r2SCAN+rVV10 run on Pnma Sb2Se3(100) on P-4m2 HgCdTe2(100) [zincblende (110)] finished: interface separation energy = 0.19 J m-2, smallest cross-interface atomic separation = 3.44 Å, interfacial dipole shift = 0.10 eV
r2SCAN+rVV10 run on KHgF3(100) on a ThS2(100) substrate finished: interface separation energy = 2.25 J m-2, smallest cross-interface atomic separation = 2.12 Å, interfacial dipole shift = -0.95 eV
r2SCAN+rVV10 run on P-4m2 InGaP2(112) [zincblende (110)] on P-4m2 AlInAs2(112) [zincblende (110)], fit 2 finished: interface separation work (W_sep) = 1.73 J m-2, min. cross-interface atomic distance = 2.39 Å, potential step due to the interface dipole = 0.09 eV
r2SCAN+rVV10 run on P63/mmc Ti2AlN(0001) on C2/c LaNbO4(22-1) (remark: this method failed a lab check: work of separation) finished: interface separation energy = 2.60 J m-2
r2SCAN+rVV10 run on Fm-3m BaO(100) on I-42d AgGaTe2(103) finished: interface separation energy = 0.47 J m-2, smallest cross-interface atomic separation = 2.11 Å, interfacial dipole shift = -1.75 eV
r2SCAN+rVV10 run on P63/mmc MnSb(10-10) on Cmcm Sr2Ta2O7(010) (remark: this method failed a lab check: work of separation) finished: interface separation energy = 0.36 J m-2
r2SCAN+rVV10 run on Rh(110) on a NbIr(110) substrate finished: interface separation energy = 5.48 J m-2, smallest cross-interface atomic separation = 2.46 Å, contact potential difference Φ(Rh) − Φ(NbIr) = -0.06 eV
r2SCAN+rVV10 run on BaF2(111) (fluorite type) with a Ba(110) overlayer (remark: this method failed a lab check: a work of adhesion's change between two substrates) finished: work of interfacial separation per unit area = 0.45 J m-2, Wad (capped at 2γ_metal) = 0.45 J m-2, Young–Dupré contact angle = 83 °
r2SCAN+rVV10 run on P-6m2 TaN(10-11) on P-3m1 CaMg2Sb2(0001) (remark: this method failed a lab check: work of separation) finished: interface separation energy = 2.36 J m-2
r2SCAN+rVV10 run on Co(0001) on YTaO4(−111) (M′-fergusonite structure) (remark: this method failed a lab check: a work of adhesion's change between two substrates) finished: work of interfacial separation per unit area = 1.20 J m-2, Wad (capped at 2γ_metal) = 1.20 J m-2, Young–Dupré contact angle = 122 °
r2SCAN+rVV10 run on ZrSi2(010) on a cubic CdSe(110) substrate (remark: this method failed a lab check: work of separation) finished: interface separation energy = 1.58 J m-2
r2SCAN+rVV10 run on LaMg(100) on a TiAl3(001) substrate finished: interface separation energy = 2.17 J m-2, smallest cross-interface atomic separation = 2.79 Å, contact potential difference Φ(LaMg) − Φ(TiAl3) = -1.81 eV
r2SCAN+rVV10 run on Mo(100) on a Nb3S4(10-10) substrate finished: interface separation energy = 2.61 J m-2, smallest cross-interface atomic separation = 2.31 Å, contact potential difference Φ(Mo) − Φ(Nb3S4) = -1.05 eV
r2SCAN+rVV10 run on MgB2(10-10) on an Y2SiO5(20-1) substrate (remark: this method failed a lab check: work of separation) finished: interface separation energy = 1.78 J m-2
r2SCAN+rVV10 run on RhSi(001) (FeSi type) with a Cd(0001) overlayer finished: work of interfacial separation per unit area = 1.58 J m-2, Wad (capped at 2γ_metal) = 0.92 J m-2, Young–Dupré contact angle = 0 °, interfacial distance = 2.29 Å
r2SCAN+rVV10 run on Ti(0001) on a Sb2TeSe2(0001) substrate (remark: this method failed a lab check: work of separation) finished: interface separation energy = 2.56 J m-2
r2SCAN+rVV10 run on Pd(111) on MoB(112) (α-MoB structure) finished: work of interfacial separation per unit area = 4.09 J m-2, Wad (capped at 2γ_metal) = 3.78 J m-2, Young–Dupré contact angle = 0 °, interfacial distance = 1.77 Å
r2SCAN+rVV10 run on Cu2CdSnS4(001) on a WO3(001) substrate finished: interface separation energy = 0.44 J m-2, smallest cross-interface atomic separation = 2.03 Å, interfacial dipole shift = -1.53 eV
r2SCAN+rVV10 run on NiSb(10-10) on a t-HfO2(001) substrate (remark: this method failed a lab check: work of separation) finished: interface separation energy = 0.34 J m-2
r2SCAN+rVV10 run on Rh(111) on a Lu2SiO5(11-1) substrate (remark: this method failed a lab check: work of separation) finished: interface separation energy = 1.36 J m-2
r2SCAN+rVV10 run on P63/mmc MoS2(0001) on Pbam PbZrO3(100) finished: interface separation energy = 0.30 J m-2, smallest cross-interface atomic separation = 2.85 Å, interfacial dipole shift = -0.10 eV
r2SCAN+rVV10 run on I4/mmm ZrAl3(001) on Cmcm ScSi(001) finished: interface separation energy = 2.30 J m-2, smallest cross-interface atomic separation = 2.60 Å, contact potential difference Φ(ZrAl3) − Φ(ScSi) = 0.52 eV
r2SCAN+rVV10 run on Bi(0001) on CoSi2(110) (fluorite structure) finished: work of interfacial separation per unit area = 1.11 J m-2, Wad (capped at 2γ_metal) = 0.62 J m-2, Young–Dupré contact angle = 0 °, interfacial distance = 2.36 Å
r2SCAN+rVV10 run on Fm-3m Cu(110) on F-43m GaSb(110) (remark: this method failed a lab check: work of separation) finished: interface separation energy = 2.11 J m-2